NiCp2 adsorbed on Ni(111) was studied in rev-vdW-DF2, where its d_min(C–Ni), adsorbate C to surface Ni equals 2.03 Å, its maximum Ni–C bond distance in the adsorbate equals 2.25 Å and its r_max(C–C), adsorbate-internal bonds equals 1.48 Å.